Simulation summary

RbSn2F5 in No. 11 by r²SCAN+rVV10 -> formation energy -2.59 eV per atom
K2NaReH6 in No. 225 by r²SCAN+rVV10 -> formation energy -0.15 eV per atom
Na13Zn4As3 in No. 160 by DFT-PBE -> formation energy -0.23 eV per atom
Fe2Br5F in No. 15 by r²SCAN+U+rVV10 -> formation energy -0.95 eV per atom